yttrium aluminum garnet (Y3Al5O12), Cd incorporated on the Al sublattice (CdAl), Wyckoff 16a site, 6-fold coordinated by O, mean neighbour distance 1.92 Å
functional: r²SCAN
unpaired electrons (charge 0): 1
unpaired electrons (charge -1): 0.0

hydroxylated MgO(111) (13.1 bridging OH/nm²), F atom (in F5W; bonded to W; accepting 2 H bonds from O; one of 5 alike) of reacted WF6 (split into F5OW (with O from the slab, with no bond to the surface) and F (on Mg)), coverage 1.09 × 10¹⁴ cm⁻²
functional: PBEsol ΔSCF on r2SCAN+rVV10 geometries
remark: its lab check passed, but had no case like this; other products may be lower
core-level F 1s binding energy (from the vacuum level of the adsorbate-free surface, calibrated to one measured line): 687.97 eV

Al(N(CH3)2)I* -> AlI* + N(CH3)2* on D023-ZrAl3(110), Al terminated
functional: optB88-vdW//rev-vdW-DF2
remark: this method puts whole depositions too far uphill
reaction energy (each species adsorbed separately): 0.19 eV

alpha-aluminium oxide in R-3c, Ru interstitial (Ru(i)), charge 0, spin 1, about S6 symmetry, nucleus: Al with 6 O at 1.85 to 2.01 Å, 2.81 Å from the atom with the most spin, mean of 6 alike
functional: r2SCAN on HSE06 geometries
remark: the ground state is unsure
quadrupole coupling eQVzz/h of ²⁷Al: -1.82 MHz
net spin on the atom (in its Voronoi cell): -0.002 electrons

the reaction Ni(CH2CHCH2)(Cp)* → Ni(cyclo[CCHCHCHCH])(CH2CHCH2)* + H* on Ni/Si-terminated NiSi(111) precovered with 4.3 I per nm², 1.16 nm² cell
functional: rev-vdW-DF2
remark: this method missed its lab check on clean surfaces' barriers; the layer rearranges into a higher form than its reference, and a lower one may exist; the barrier may be too high, as the path starts above the reactants' lowest state
activation barrier from the adsorbed reactant: 0.92 eV

(01-12) surface of α (corundum, R-3c) Ga2O3, Δμw = -1.0 eV relative to an isolated H2O molecule at 0 K, most stable of the terminations sampled
functional: r2SCAN+rVV10
remark: this method missed its lab check
surface energy: 1.17 J/m²

Ir(111), with a quarter layer of O in fcc hollows (2×2), N atom (in C4H11NSi; bonded to 2 C and Si, and to Ir of the surface) of reacted SiH3(NEt2) (split into C4H11NSi (on Ir and O), OH (with O from the slab, with no bond to the surface) and H (on Ir)), coverage 0.98 per nm²
functional: PBEsol ΔSCF on r2SCAN+rVV10 geometries
remark: not checked against measurements; other products may be lower
core-level N 1s binding-energy shift (relative to N bonded to 2 C and Si in gaseous SiH3(NEt2), after adding the adsorbate-free surface's work function): 0.21 eV

amorphous indium gallium zinc oxide with an atomic ratio of In:Ga:Zn = 1:3:6, O atom (neighbours Ga at 1.80 Å (which has 4 O), Zn at 1.91 Å (4 O), Zn at 1.92 Å (5 O); 3.78 Å from the defect) at an O vacancy (charge 0; the missing O was bonded to 2 Ga and 1 Zn; nearest metals Ga at 1.0 Å, Ga at 2.0 Å, Zn at 2.4 Å, Zn at 3.1 Å and Zn at 3.6 Å)
functional: r2SCAN with half a core hole
remark: such values missed their lab check; a learned potential made the glass
shift of the onset of the O K-edge absorption (relative to the same atom without the defect): -0.08 eV
shift of the centroid of the O K-edge absorption (relative to the same atom without the defect): 0.08 eV

reaction MoH2Cp2* → MoHCp2* + H* on Si-terminated tetragonal MoSi2(112) precovered with 4.8 I per nm², surface cell area 1.65 nm²
functional: harmonic transition-state theory on r2SCAN+rVV10//rev-vdW-DF2
remark: the same calculation in rev-vdW-DF2 missed its lab check on clean surfaces' barriers; the surface itself rearranges; the layer rearranges into a higher form than its reference, and a lower one may exist; may be too fast, as any rise to the separated fragments isn't counted
log10 of the forward rate constant in s⁻¹ (200 °C): 6.3
log10 of the forward rate constant in s⁻¹ (300 °C): 7.4
log10 of the forward rate constant in s⁻¹ (400 °C): 8.2

gas-phase dissociative electron attachment e⁻ + Zr(vinyl)(NMe2)3 → Zr(NMe2)3 + C2H3⁻
functional: B2GP-PLYP-D3(BJ)//ωB97X-D3(BJ)
remark: not checked against measurements
thermochemical threshold energy at 0 K: 3.04 eV

gas-phase dissociative electron attachment e⁻ + CoCl2(NHMe2) → CoCl2⁻ + HNMe2
functional: CCSD(T)//ωB97X-D3(BJ)
remark: not checked against measurements
thermochemical threshold energy at 0 K: -1.02 eV

F-terminated monoclinic HfO2(001) (7.6 bridging F/nm²), O atom (bonded to C, and to Hf of the surface; accepting an H bond from O) of intact adsorbed acetylacetone (enol), coverage 0.95 × 10¹⁴ cm⁻²
functional: PBEsol ΔSCF on r2SCAN+rVV10 geometries
remark: its lab check passed, but had no case like this; one of several forms of this termination; the surface is metastable, as it has a lower form
core-level O 1s binding energy (from the vacuum level of the adsorbate-free surface, calibrated to one measured line): 538.34 eV
core-level O 1s binding-energy shift (relative to the substrate's own line): 1.83 eV

SiH3CH3 surface species on C54-TiSi2(131) with Si and Ti in the outermost layer (axis lengths a < b < c)
functional: RPBE//rev-vdW-DF2
remark: the same calculation in rev-vdW-DF2 missed its lab check on binding energies
harmonic free energy of adsorption at 10 Pa (200 °C): 0.81 eV
harmonic free energy of adsorption at 10 Pa (300 °C): 1.05 eV
harmonic free energy of adsorption at 10 Pa (400 °C): 1.29 eV

clean Mo(110) surface, one impact of a neutral 35 eV Ar atom, incident along the surface normal, impact point 0.1 Å from the centre of the widest gap among the topmost atoms, path 1.56 Å from one top Mo and 1.72 Å from another top Mo, substrate at 0 K, snapshot at maximum force on the projectile
functional: RPBE on r2SCAN geometries
remark: not checked against measurements; one trajectory, not a mean
potential energy (relative to the slab at rest and the projectile far away): 18.75 eV

initially bare In0.5Ga0.5As(110), after adsorbing 2.7 Cl per nm², reaction HCl(g) → Cl(surface) + 1/2 H2(g), 1.46 nm² cell
functional: r2SCAN+rVV10
remark: this method missed its lab check on metals; a rebuilt layer, which a real surface needn't reach; the alloy is an ordered stand-in
mean reaction energy (from zero up to this coverage): -1.07 eV

H3PO4-mediated water attack that cleaves the Si–O bond of Si(CH3)2(OH)-OH (a molecular model of a low-κ organosilicate) in aqueous solution, direct mechanism with no adduct intermediate, 3 additional explicit waters, etchant concentration 1 mol/L
functional: PBE0-D3(BJ)/SMD//B3LYP-D4
remark: this method missed its lab check
Gibbs energy barrier at 25 °C (largest rise from the reactants or any minimum reached first): 87.2 kJ/mol
log10 of the Eyring rate per bond in s⁻¹ (25 °C, 1 mol/L of etchant): -2.5

inverse spinel dizinc stannate in P4_122, Al incorporated on the Sn sublattice (AlSn)
functional: G0W0@r2SCAN + r2SCAN relaxation energies
remark: may be too deep; the host's gap may be too narrow; the carriers probably lie mostly on the host's atoms; not converged with the cell's size; not checked against measurements
transition level above valence band (0/-1): 0.88 eV

bare AlN(10-10), Cl atom (in Cl3Si; bonded to Si; Cl-Si 2.07 Å; one of 2 alike) of the adsorbed product of the step Si2Cl6 → SiCl3* + SiCl3* (SiCl3 = trichlorosilyl), coverage 1.08 per nm²
functional: PBEsol ΔSCF on r2SCAN+rVV10 geometries
remark: not checked against measurements; the product may have lower forms
core-level Cl 2p3/2 binding-energy shift (relative to Cl bonded to Si in gaseous Si2Cl6): -2.15 eV

bare Ru(0001), band of the rock of CH3 bonded to Ru and Si (the 3rd highest in wavenumber of 3 such; 2 modes per cell) at the reacting site before the step SiMe3* → SiMe2* + Me* (earlier: SiMe3(NMe2) dissociates at its bond to NMe2), 1.0 nm² cell
functional: r2SCAN+rVV10
remark: such values missed their lab check in r2SCAN+rVV10
harmonic wavenumber of the band's lowest mode: 686 cm-1
harmonic wavenumber of the band's highest mode: 709 cm-1

zinc blende aluminium antimonide, Rh incorporated on the Al sublattice (RhAl)
functional: DD-RSH-CAM
highest stable charge: 1 e
lowest stable charge: -2 e

amorphous indium gallium zinc oxide with an atomic ratio of In:Ga:Zn = 2:2:1, O atom (neighbours Ga at 1.86 Å (which has 4 O), Ga at 1.87 Å (4 O), In at 2.17 Å (6 O)), defect-free quenched configuration #8, spectral broadening 1 eV, measured ZnO peak used as the energy calibration standard
functional: r2SCAN with a full core hole
remark: such values missed their lab check; a learned potential made the glass
onset of the O K-edge absorption (where the cross-section reaches 0.25 Mb): 532.30 eV
centroid of the O K-edge absorption (over 528 to 548 eV): 538.60 eV
peak energy of the O K-edge absorption (1st of 2 peaks): 535.6 eV
peak energy of the O K-edge absorption (2nd of 2 peaks): 538.7 eV

wurtzite GaN in P63mc, Ir on Ga's site, charge +1, spin 1/2, about Cs symmetry
functional: HSE
net spin on all the Ga atoms: 0.06 electrons
net spin on all the Ir atoms: 0.57 electrons
net spin on all the N atoms: 0.37 electrons

MoOCl4(ads) → MoOCl3(ads) + Cl(ads) on Mo3Si(110) (Si termination, I precoverage 5.2 nm⁻²), surface cell area 1.35 nm²
functional: r2SCAN+rVV10//rev-vdW-DF2
remark: the same calculation in rev-vdW-DF2 missed its lab check on clean surfaces' barriers; only an estimate, as no saddle converged
activation barrier from the adsorbed reactant: 0.50 eV

amorphous InGaZnO4, In atom (with a share of the trapped electrons; neighbours O at 2.16, 2.17, 2.22, 2.26 and 2.30 Å; nearest metal In at 3.03 Å; 1.9 Å from the defect) at an O vacancy with one H 2.4 Å away (charge -1; as H on metal; the missing O was bonded to 3 In and 1 Ga; the metals nearest to the vacant site are Ga at 1.4 Å, In at 1.9 Å, In at 2.1 Å, In at 2.5 Å and Ga at 3.4 Å)
functional: r²SCAN
remark: not checked against measurements; a learned potential made the glass; it may ionize in a larger cell; metals trap two of the electrons, and in HSE06 such forms are almost never as stable as charge +1; without the cell's charged background, about 0.2 eV higher per unit of positive charge; with the core hole its sign may differ
initial-state In 1s binding-energy shift (relative to its element's mean in the defect-free film): 0.24 eV
initial-state In 1s binding-energy shift (relative to the same atom without the defect): 0.36 eV